First-principles data

β-Si3N4(0001) with 6.0 OH and 6.0 NH per nm², carrying the product of O-H* + Ru(EtCp)(NC4H4) → O-Ru(EtCp)* + pyrrole, reaction Ru(EtCp)* + H2 → RuH(EtCp)* + H* (with that H on an atom that held the fragment), A = 1.50 nm², P = 10 Pa by transition-state theory on HSE06-D3(BJ)//r²SCAN+rVV10 (remark: not checked against measurements; the product can fall back, so it assumes a further step that takes 1 s; the slab has a lower form) => log₁₀ of the net reaction rate per surface site (s⁻¹) at 150 °C, side reactions ignored -9.7, log₁₀ of the net reaction rate per surface site (s⁻¹) at 250 °C, side reactions ignored -10.0, log₁₀ of the net reaction rate per surface site (s⁻¹) at 350 °C, side reactions ignored -10.2, log₁₀ of the net reaction rate per surface site (s⁻¹) at 450 °C, side reactions ignored -10.3
amorphous HfO₂ with 6.7 OH/nm², reaction SiMe3(NHSiMe3) → SiMe3* + NHSiMe3* (with one of the surface's OH pulled off it and onto the Si, so that the unit has no bond to the surface; SiMe3(NHSiMe3) = hexamethyldisilazane), A = 1.19 nm², P = 10 Pa by transition-state theory on ωB97M-V//r²SCAN+rVV10 (remark: r2SCAN+rVV10 missed its lab check on sticking probabilities; a product has no bond to the surface, and might desorb; one patch of a glass that a learned potential made; the product can fall back, so it assumes a further step that takes 1 s; with estimated vibrations) => log₁₀ of the net reaction rate per surface site (s⁻¹) at 150 °C, side reactions ignored -6.9, log₁₀ of the net reaction rate per surface site (s⁻¹) at 250 °C, side reactions ignored -8.7, log₁₀ of the net reaction rate per surface site (s⁻¹) at 350 °C, side reactions ignored -10.0, log₁₀ of the net reaction rate per surface site (s⁻¹) at 450 °C, side reactions ignored -10.9
bare W(110), reaction [C3H4F3S]* + Hf(NMe2)4 → NMe2* + [C3H4F3S]Hf(NMe2)3 (Hf(NMe2)4 = tetrakis(dimethylamido)hafnium) at a full inhibitor layer of CF3C2H4SH (bound by CF3C2H4SH → C3H4SF3* + ½ H2; 6.1 per nm²), less one molecule per cell,, 1.48 nm² cell, gas at 10 Pa by transition-state theory on rev-vdW-DF2//r²SCAN+rVV10 (remark: not checked against measurements; an inhibitor lifts off the surface, over an unknown barrier; from a constrained structure, not a true saddle; the final products' energy is unknown; the reference layer relaxed to a lower form; with estimated vibrations) => log₁₀ of the net reaction rate per surface site (s⁻¹) at 150 °C, side reactions ignored -87.4, log₁₀ of the net reaction rate per surface site (s⁻¹) at 250 °C, side reactions ignored -72.0, log₁₀ of the net reaction rate per surface site (s⁻¹) at 350 °C, side reactions ignored -61.5
clean Cu(111), reaction Hf(NMe2)4 → Hf(NMe2)3* + NMe2* (Hf(NMe2)4 = tetrakis(dimethylamido)hafnium) at a full inhibitor layer of isopropanol (bound by iPrOH → C3H7O* + ½ H2; 3.4 per nm²), A = 1.48 nm², P = 10 Pa by transition-state theory on rev-vdW-DF2//r²SCAN+rVV10 (remark: not checked against measurements; from a constrained structure, not a true saddle; the inhibitors move aside, over an unknown barrier; the product can fall back, so it assumes a further step that takes 1 s; with estimated vibrations) => log₁₀ of the net reaction rate per surface site (s⁻¹) at 150 °C, side reactions ignored -37.9, log₁₀ of the net reaction rate per surface site (s⁻¹) at 250 °C, side reactions ignored -34.2, log₁₀ of the net reaction rate per surface site (s⁻¹) at 350 °C, side reactions ignored -31.7
pristine (100) surface of TiN, reaction [C4H7O2]* + MoO2Cl2 → Cl* + [C4H7O2]MoO2Cl* at a full inhibitor layer of butanoic acid (bound by nPrCOOH → C4H7O2* + ½ H2; 5.6 per nm²), less one molecule per cell,, A = 1.78 nm², P = 10 Pa by transition-state theory on rev-vdW-DF2//r²SCAN+rVV10 (remark: not checked against measurements; from a constrained structure, not a true saddle; in the adsorbed product the ligand only bridges to the surface; no saddle was found; the adsorbed precursor is ionized, so this holds only at about one per cell; the product can fall back, so it assumes a further step that takes 1 s; with estimated vibrations) => log₁₀ of the net reaction rate per surface site (s⁻¹) at 250 °C, side reactions ignored -1.2, log₁₀ of the net reaction rate per surface site (s⁻¹) at 400 °C, side reactions ignored -4.3, log₁₀ of the net reaction rate per surface site (s⁻¹) at 550 °C, side reactions ignored -6.3
alpha-cristobalite SiO₂(101) with 4.9 surface NH₂ sites/nm², reaction N-H* + Hf(MeCp)2Me(OMe) → N-Hf(MeCp)2Me* + MeOH (Hf(MeCp)2Me(OMe) = methoxo(methyl)bis(methylcyclopentadienyl)hafnium), A = 1.63 nm², P = 10 Pa by transition-state theory on optB88-vdW//r²SCAN+rVV10 (remark: r2SCAN+rVV10 missed its lab check on sticking probabilities; the slab has a lower form; the surface is metastable, as it has a lower form) => log₁₀ of the net reaction rate per surface site (s⁻¹) at 150 °C, side reactions ignored -6.4, log₁₀ of the net reaction rate per surface site (s⁻¹) at 250 °C, side reactions ignored -6.1, log₁₀ of the net reaction rate per surface site (s⁻¹) at 350 °C, side reactions ignored -5.8, log₁₀ of the net reaction rate per surface site (s⁻¹) at 450 °C, side reactions ignored -5.6
amorphous MoO3 with 4.1 OH per nm² (a model of molybdenum's native oxide), carrying the product of Ru(dmbd)(CO)3 → Ru(dmbd)(CO)2* + CO, reaction Ru(dmbd)(CO)2* + H2 → Ru(dmbd)(CO)2(H2) (which leaves the surface), A = 1.46 nm², P = 10 Pa by transition-state theory on r²SCAN+rVV10 (remark: not checked against measurements; a lower path may exist; a spin crossing wasn't calculated; a structure isn't fully relaxed; its electronic state is in doubt; no saddle was found; one patch of a glass that a learned potential made; the precursor's own reaction is doubtful) => log₁₀ of the net reaction rate per surface site (s⁻¹) at 150 °C, side reactions ignored -7.4, log₁₀ of the net reaction rate per surface site (s⁻¹) at 250 °C, side reactions ignored -4.6, log₁₀ of the net reaction rate per surface site (s⁻¹) at 350 °C, side reactions ignored -2.7, log₁₀ of the net reaction rate per surface site (s⁻¹) at 450 °C, side reactions ignored -1.3
hydrogen-terminated silicon (110) surface with one H atom on each topmost Si, reaction RuCp2 → Ru(C5H5)* + C5H5* (opening one of the surface's Si-Si bonds; RuCp2 = bis(cyclopentadienyl)ruthenium), A = 1.25 nm², P = 10 Pa by transition-state theory on ωB97M-V//r²SCAN+rVV10 (remark: r2SCAN+rVV10 missed its lab check on sticking probabilities; from a constrained structure, not a true saddle; the product isn't quite the equation's; with estimated vibrations) => log₁₀ of the net reaction rate per surface site (s⁻¹) at 150 °C, side reactions ignored -37.6, log₁₀ of the net reaction rate per surface site (s⁻¹) at 250 °C, side reactions ignored -30.2, log₁₀ of the net reaction rate per surface site (s⁻¹) at 350 °C, side reactions ignored -25.1, log₁₀ of the net reaction rate per surface site (s⁻¹) at 450 °C, side reactions ignored -21.5
clean Ru(0001), reaction Hf(NMe2)4 → C8H23HfN4* + H* (by C-H scission; Hf(NMe2)4 = tetrakis(dimethylamido)hafnium) at a full inhibitor layer of (diethylamino)trimethylsilane (bound by SiMe3(NEt2) → SiC7H18N* + ½ H2; 1.9 per nm²), less one molecule per cell,, A = 1.57 nm², P = 10 Pa by transition-state theory on r²SCAN+rVV10 (remark: not checked against measurements; an unconfirmed saddle; with estimated vibrations) => log₁₀ of the net reaction rate per surface site (s⁻¹) at 150 °C, side reactions ignored 4.1, log₁₀ of the net reaction rate per surface site (s⁻¹) at 250 °C, side reactions ignored 4.1, log₁₀ of the net reaction rate per surface site (s⁻¹) at 350 °C, side reactions ignored 4.0
amorphous TiO₂ with 4.1 OH/nm², reaction O-[C3H9Si]* + TiCl4 → O-TiCl3* + [C3H9Si]Cl at a full inhibitor layer of (dimethylamino)trimethylsilane (bound by SiMe3(NMe2) + H* → SiC3H9* + C2H7N; 3.4 per nm²), less one molecule per cell,, A = 1.46 nm², P = 10 Pa by transition-state theory on rev-vdW-DF2//r²SCAN+rVV10 (remark: not checked against measurements; one patch of a glass that a learned potential made; with estimated vibrations) => log₁₀ of the net reaction rate per surface site (s⁻¹) at 150 °C, side reactions ignored -7.3, log₁₀ of the net reaction rate per surface site (s⁻¹) at 250 °C, side reactions ignored -6.1, log₁₀ of the net reaction rate per surface site (s⁻¹) at 350 °C, side reactions ignored -5.3
amorphous Al₂O₃ with 7.2 OH/nm², reaction [C2H3O2]* + MoO2(acac)2 → acac* + [C2H3O2]MoO2(acac)* (MoO2(acac)2 = bis(acetylacetonato)dioxomolybdenum) at a full inhibitor layer of acetic acid (bound by AcOH + OH* → C2H3O2* + H2O; 5.4 per nm²), A = 1.11 nm², P = 10 Pa by transition-state theory on ωB97M-V//r²SCAN+rVV10 (remark: not checked against measurements; a higher saddle may lie on the way; crowded by its periodic images; from a constrained structure, not a true saddle; one patch of a glass that a learned potential made; the product can fall back, so it assumes a further step that takes 1 s; the reference layer relaxed to a lower form; the slab has a lower form; with estimated vibrations) => log₁₀ of the net reaction rate per surface site (s⁻¹) at 150 °C, side reactions ignored -25.6, log₁₀ of the net reaction rate per surface site (s⁻¹) at 250 °C, side reactions ignored -21.6, log₁₀ of the net reaction rate per surface site (s⁻¹) at 350 °C, side reactions ignored -19.6
model native oxide of W: a-WO₃, 4.1 OH nm⁻², reaction O-[C5H13O2Si]* + HfCl4 → O-HfCl3* + [C5H13O2Si]Cl at a full inhibitor layer of trimethoxy(propyl)silane (bound by Si(nPr)(OMe)3 + H* → SiC5H13O2* + CH4O; 2.0 per nm²), less one molecule per cell,, A = 1.46 nm², P = 10 Pa by transition-state theory on HSE06-D3(BJ)//r²SCAN+rVV10 (remark: not checked against measurements; a higher saddle may lie on the way; an unconfirmed saddle; one patch of a glass that a learned potential made; the by-product is still bonded; with estimated vibrations) => log₁₀ of the net reaction rate per surface site (s⁻¹) at 150 °C, side reactions ignored -16.6, log₁₀ of the net reaction rate per surface site (s⁻¹) at 250 °C, side reactions ignored -10.9, log₁₀ of the net reaction rate per surface site (s⁻¹) at 350 °C, side reactions ignored -7.8